DFT results

| Formula | Space group | System | Method | Surface energy [J/m2] |
|---|---|---|---|---|
| monoclinic AgCd2GaSe4 | Cm, monoclinic | (31-1) surface | r2SCAN+rVV10 | 0.4 |
| tetragonal Ga3LaZn | I4mm, tetragonal | (101) surface | r2SCAN | 1.1 |
| hexagonal GeHgSr | P6_3mc, hexagonal | (0001) surface | r2SCAN | 1.0 |
| double perovskite Ba2MoO6Zn | - | (111) surface | r2SCAN | 0.9 |
| triclinic Ba4Fe4O11 | P1, triclinic | (01-2) surface | r2SCAN | 0.9 |
| monoclinic Ag16AuS16Sn7Te8 | Cm, monoclinic | (010) surface | r2SCAN+rVV10 | 0.4 |
| trigonal AlGe3Mo2 | P3_212, trigonal | (21-31) surface | r2SCAN | 1.8 |
| columbite-type zinc metavanadate | - | (310) surface | r2SCAN+rVV10 | 0.8 |